[r²SCAN+rVV10] amorphous Sn46Ga34In20 oxide (remark: a learned potential made the glass): density = 6.304 g/cm³, Young's modulus = 118 GPa, mean coordination of the cations = 5.42, mean bond length = 2.037 Å, formation energy = -1.83 eV/atom
[r²SCAN] amorphous FeWB alloy (atomic ratio Fe:W:B = 63:8:29) (remark: a learned potential made the glass): density = 8.597 g/cm³, mean coordination = 12.0, mean bond length = 2.442 Å, formation energy = 0.0397 eV/atom
[r²SCAN with HSE06's shift] amorphous Hf40Zr39Ta21 oxide (remark: a learned potential made the glass): computed Tauc gap = 4.94 eV, refractive index at 633 nm = 2.144
[r²SCAN+rVV10] a-As2Se3 (remark: a learned potential made the glass): density = 4.395 g/cm³, Young's modulus = 15.1 GPa, formation energy = -0.0329 eV/atom
[r²SCAN+rVV10] a-Hf19.3Si9.7Ti4.3O66.7 (remark: a learned potential made the glass): density = 6.526 g/cm³, Young's modulus = 110 GPa, mean coordination of the cations = 5.47, mean bond length = 1.979 Å, formation energy = -3.43 eV/atom
[r²SCAN] a-GaGeSe (atomic ratio Ga:Ge:Se = 15:30:55) (remark: a learned potential made the glass): static dielectric constant = 15.4
[r²SCAN with HSE06's shift] a-Hf20.9Ba10.5Ta4.7O64 (remark: a learned potential made the glass): computed Tauc gap = 5.33 eV, refractive index at 633 nm = 1.963
[r²SCAN] amorphous Si63Al28B9 oxynitride with 37% N (remark: a learned potential made the glass): static dielectric constant = 6.52
[HSE] a-Sr22.2Si16.5Al2.5O58.8 (remark: a learned potential made the glass): computed gap with tail states = 5.16 eV
[r²SCAN with HSE06's shift] a-GeAsSeS (atomic ratio Ge:As:Se:S = 50:17:12:21) (remark: a learned potential made the glass; this method failed a lab check: Tauc gap, between like materials): computed Tauc gap = 0.795 eV
[r²SCAN] amorphous WB alloy (atomic ratio W:B = 76:24) (remark: a learned potential made the glass): density = 17.04 g/cm³, mean coordination = 12.0, mean bond length = 2.714 Å, formation energy = 0.160 eV/atom
[r²SCAN with HSE06's shift] amorphous In62Al16Ga15Sn7 oxide (remark: a learned potential made the glass): refractive index at 633 nm = 2.018